First-principles data

| compound | symmetry | case | theory | remark | result |
|---|---|---|---|---|---|
| amorphous indium zinc oxide with an atomic In:Zn ratio of 1:5 | - | O atom (bonded to 1 In and 3 Zn; 3.74 Å from the defect) at an O vacancy holding one H (charge -1; as H on metal; the missing O was bonded to 1 In and 3 Zn; nearest metals Zn at 1.7 Å, Zn at 1.9 Å, In at 2.1 Å, Zn at 2.6 Å and Zn at 2.9 Å) | LAK on r2SCAN geometries | such values missed their lab check; a learned potential made the glass; it may ionize in a larger cell; metals trap two of the electrons, and in HSE06 such forms are almost never as stable as charge +1 | ¹⁷O NMR quadrupolar coupling parameter C_Q 2.05 MHz |
| isolated Ru adatom at the A-type step (square microfacet) of Ru(0001), with every third edge site occupied by W | - | - | transition-state theory on PBEsol | the same calculation in r2SCAN+rVV10 missed its lab check on barriers; the added element's arrangement is assumed; the prefactor is assumed, and may be tenfold off | frequency per pathway of exchange descent at the step edge at 25 °C 13 s⁻¹; frequency per pathway of exchange descent at the step edge at 100 °C 2600 s⁻¹; frequency per pathway of exchange descent at the step edge at 250 °C 1.1e+06 s⁻¹; frequency per pathway of exchange descent at the step edge at 400 °C 3e+07 s⁻¹ |
| bulk CdTe (F-43m) in which 6.25% of the cadmium sites are occupied by copper (impurity density 9.0×10²⁰ cm⁻³) | - | periodic impurity array (q = 0), undoped r2SCAN+rVV10 latt. params., w/o SOC | LAK on r2SCAN geometries | not checked against measurements | impurity scattering potential for holes (rms matrix element times cell volume) at q = 0.68 Å⁻¹ and 0.19 eV from the valence band edge 140 eV Å³ |
| NbCl$_{5}$ adsorbate on Si-terminated NbSi$_{2}$(10$\bar{1}$2) bearing 5.2 I atoms nm⁻² | - | 1.53 nm² surface supercell | r2SCAN+rVV10//rev-vdW-DF2 | the same calculation in rev-vdW-DF2 missed its lab check on clean surfaces | energy of adsorption (negative = exothermic) -0.86 eV |
| germanium | - | Li–Ga defect pair (Li$_{\mathrm{i}}$–Ga$_{\mathrm{Ge}}$), at the measured lattice, charge 0, C3v symmetry, local vibrational mode: the 2nd highest of 2, 2-fold degenerate | RPBE | - | harmonic frequency calculated in the 64-atom host supercell with one k-point 356 cm⁻¹ |
| low quartz (silicon(IV) oxide) | - | Na–S defect pair (Na$_{\mathrm{i}}$–S$_{\mathrm{O}}$), ground-state configuration in each charge state | hybrid DFT (HSE06) | depends on the cell's size; not checked against measurements | change in defect formation energy at -1.5% volumetric strain under hydrostatic deformation, charge state -1, Fermi level at the VBM 136 meV; change in defect formation energy at +1.5% volumetric strain under hydrostatic deformation, charge state -1, Fermi level at the VBM -128 meV; strain-induced shift in formation energy under -2% in-plane biaxial strain on (001), q = -1, E$_{F}$ = E$_{VBM}$ 295 meV; strain-induced shift in formation energy under +2% in-plane biaxial strain on (001), q = -1, E$_{F}$ = E$_{VBM}$ -272 meV; formation energy at -1% strain under [100] uniaxial stress relative to the unstrained crystal, charge state -1, energetically most favourable orientation, Fermi level at the valence band maximum 38 meV; formation energy at +1% strain under [100] uniaxial stress relative to the unstrained crystal, charge state -1, energetically most favourable orientation, Fermi level at the valence band maximum -117 meV |
| cleavage of hydrogen from surface-bound NH$_{2}$, with NH and H both staying adsorbed, on NiAl(100) terminated by aluminum | - | - | harmonic transition-state theory on r2SCAN+rVV10//rev-vdW-DF2 | the same calculation in rev-vdW-DF2 missed its lab check on barriers | 200 °C forward rate constant, log10(k/s⁻¹) 0.3; 300 °C forward rate constant, log10(k/s⁻¹) 2.5; 400 °C forward rate constant, log10(k/s⁻¹) 4.2; log10(k$_{rev}$/s⁻¹) at 300 °C, per site at unit coverages 5.0 |
| the reaction Ti(CH3)Cl3* + AlH2* → Ti(CH3)Cl2* + AlH2Cl* on Al-terminated Al3Ti(110) | - | - | optB88-vdW//rev-vdW-DF2 | the same calculation in rev-vdW-DF2 missed its lab check | activation barrier with respect to the separately adsorbed reactants 0.36 eV |
| amorphous mixed oxide of indium, gallium and zinc in the atomic proportions 2:3:1 | - | O vacancy holding one H (charge 0; as H on metal; the missing O was bonded to 1 In and 2 Ga; nearest metals Ga at 1.7 Å, In at 2.2 Å, Ga at 2.4 Å, Ga at 3.4 Å and Ga at 3.8 Å) | LAK on r2SCAN geometries | not checked against measurements; a learned potential made the glass; this form is never the stable one in HSE06 | rms width of the whole ESR spectrum from In, Ga and H hyperfine coupling 101.9 mT; square root of the second central moment of the full EPR spectrum due to In, Ga and H hyperfine interactions without the nucleus contributing most 71.2 mT; spin-density participation ratio normalised to a cell of about 170 atoms 0.043 |
| bare NiSi(010), in the setting Pnma, whose b is the shortest axis | - | C atom (bonded to 2 H and 2 C; one of 2 alike) of intact adsorbed BuSH, coverage 0.89 per nm² | r2SCAN ΔSCF on r2SCAN+rVV10 geometries | its lab check passed, but had no case like this; the thin slab distorts; the surface is metastable, as it has a lower form; at best metastable, as a reacted form is lower; the hole is probably overscreened in this small cell | C 1s core-level binding energy relative to E$_{F}$ (calibrated against one experimental peak) 285.06 eV |
| alpha-Al2O3 | R-3c | C on Al's site next to a vacancy of O, net spin 0 μB at charge +3 and 1 μB at charge +2, in a metastable form at charge +3 | DFT (r2SCAN) | one charge is never the lowest (negative U) | mass-weighted displacement ΔQ between charge states +3 and +2 1.80 amu^½ Å; peak atomic displacement for the +3/+2 charge-state pair 0.28 Å |
| amorphous mixed oxide of indium, gallium and zinc in the atomic proportions 1:3:6 | - | undefected | LAK ΔSCF on r2SCAN geometries | such values missed their lab check; a learned potential made the glass | sample-averaged shift in mean BE(O 1s) − BE(Ga 2p) from crystalline β-Ga$_{2}$O$_{3}$, 8 quenched samples -0.19 eV; ΔΔE_B(O 1s − Ga 2p), site mean, relative to crystalline β-Ga$_{2}$O$_{3}$, minimum of 8 quenched samples -0.27 eV; shift of the mean BE(O 1s) − BE(Ga 2p) versus crystalline β-Ga$_{2}$O$_{3}$, maximum over 8 quenched samples -0.12 eV; sample-to-sample variation (1σ) of the shift in the average O 1s minus Ga 2p binding-energy separation for 8 quenched samples 0.05 eV; Δ⟨BE(O 1s) − BE(In 3d)⟩ vs crystalline In$_{2}$O$_{3}$, mean of 8 quenched samples 0.23 eV; Δ(mean ΔBE O 1s − In 3d) vs crystalline In$_{2}$O$_{3}$, lowest among 8 quenched samples 0.05 eV |
| SiH$_{2}$Cl$_{2}$* → SiHCl$_{2}$* + H* on the Ni-terminated δ-Ni$_{2}$Si(100) surface (b < a < c setting) with 13.4 Si/nm² preadsorbed | - | 1.05 nm² surface supercell | RPBE//rev-vdW-DF2 | the surface itself rearranges | activation energy of the reverse reaction from the separately adsorbed products 2.03 eV; apparent activation energy relative to the gas-phase reactant 0.92 eV |
| organosilicate glass (SiCOH) with one methyl group to three Si (modelled as Si30C10O55H30) | - | reaction Si-CH3 + HBr → Si-Br + CH4 of one molecule with one Si-CH3 bond, at one 1.83 Å bond picked as typical, with the attacked Si bonded to 3 O and 1 C, and the leaving C to 3 H and 1 Si at angles of 110°, 111° and 111° to the bond | r2SCAN+rVV10 | the glass is a bond-switching model | zero-point correction ΔE$_{ZPE}$ for the intact molecule adjacent to the bond before reaction (vs. isolated molecule and pristine glass) 0.05 eV; zero-point energy correction to the transition-state energy relative to the free gas and the empty glass 0.04 eV; zero-point contribution to the reaction energy (referenced to the isolated molecule and the empty glass, by-product in the gas phase) 0.08 eV |
| InGaAs$_{2}$ | - | primary As recoil, CuAu-ordered zinc blende structure, bonded to 2 Ga and 2 In, 144-atom cell at 0 K, kicked along [1 -0.15 -0.7], 42° from pointing at a bonded neighbour, on a line that passes 1.1 Å from the As atom 4.2 Å ahead | r2SCAN molecular dynamics | not checked against measurements; from the kinematics of one head-on collision with a free atom | E$_{min}$ of Xe ions to transfer E$_{d}$ (any surviving defect) 16.2 eV; minimum electron kinetic energy to reach the recoil threshold for any residual lattice damage 375 keV |
| OsSi | Pm-3m | free-standing 0.79 nm diameter [110] nanowire, 16 atoms per repeat, as Os8Si8 | DFT (r2SCAN) | not checked against measurements; magnetic here, unlike the bulk, perhaps spuriously | excess energy with respect to bulk at 0 K 1.080 eV per atom; (E − E$_{bulk}$)/A at 0 K (A the nominal surface area) 2.69 J m-2 |
| aluminium nitride | - | Y–Li defect pair (Y$_{\mathrm{Al}}$–Li$_{\mathrm{Al}}$), charge -1, spin 1/2, about Cs symmetry, nucleus: N with 4 Al at 1.89 to 1.91 Å, 2.95 Å from the atom with the most spin, mean of 2 alike | hybrid DFT (HSE06) | - | ¹⁴N isotropic hyperfine coupling constant 2.89 MHz; ¹⁴N dipolar HFCC A$_{dip}$ (A∥ = A$_{iso}$ + 2A_dip) 1.73 MHz; ¹⁴N NQCC -0.16 MHz; EFG asymmetry (V$_{xx}$ − V$_{yy}$)/V$_{zz}$ 0.46; Voronoi atomic spin population ρ 0.029 electrons; s-orbital spin population in the atom's PAW sphere 0.001 electrons |
| bare wurtzite ZnO(10-10) | - | ordered monolayer of the thiol C6H6S (R-SH → RS* + H*, R = phenyl, H* on a surface anion) | r2SCAN+rVV10 on rev-vdW-DF2 geometries | not checked against measurements; a small difference, which magnifies errors | incremental reaction energy per added molecule (2.39 → 2.98 nm⁻², negative if exothermic) -2.1 eV; incremental reaction energy per added molecule (2.98 → 3.98 nm⁻², negative if exothermic) -1.9 eV |
| solid Mn2(C4H14NSi2)4 (C4H14NSi2 has SMILES C[SiH](C)[N-][SiH](C)C) | - | molecular crystal, space group P$\bar{1}$, Z = 1 in the primitive cell | rev-vdW-DF2 | the crystal's bond lengths may be wrong, to judge by measurements | lowest optical phonon frequency at q = 0 24 cm⁻¹ |
| gaseous Se(NH2)(NEt2) | - | name: amido(diethylamido)selenium | ωB97M-V//ωB97X-D3(BJ) | not checked against measurements | ionization energy without geometry relaxation 8.42 eV |
| cubic cadmium(II) selenide | F$\bar{4}$3m, #216 | under (111)[11$\bar{2}$] shear, all other stress components relaxed | DFT (r2SCAN) | - | E$_{strain}$ at shear strain γ = 42% 99.9 meV atom⁻¹; E$_{strain}$ at shear strain γ = 45.5% 112.4 meV atom⁻¹; E$_{strain}$ at shear strain γ = 47.2% 118.4 meV atom⁻¹; E$_{strain}$ at shear strain γ = 49% 124.1 meV atom⁻¹ |
| hafnium zirconate | Cmmm, #65 | Li substituting for Hf | DFT (r2SCAN) | - | no. of unpaired electrons for defect charge 0 1; no. of unpaired electrons for defect charge -1 0.0; no. of unpaired electrons for defect charge -2 1; no. of unpaired electrons for defect charge -3 0.0 |
| ZrB2 | P6/mmm | Ge migration by the interstitial mechanism | DFT (r2SCAN) | not checked against measurements; may not be converged with the cell's size | highest saddle-point energy along the Ge diffusion path relative to bulk Ge 13.43 eV |
| ZnS with 4.17% cation-site Ca doping in the layered-hexagonal (h-BN-type) phase, layers held planar | - | cell and ions relaxed to zero stress, single Zn$_{46}$Ca$_{2}$S$_{48}$ SQS cell | r2SCAN+rVV10 | not checked against measurements | unit-cell dimension a 3.964 Å; unit-cell edge c 5.825 Å |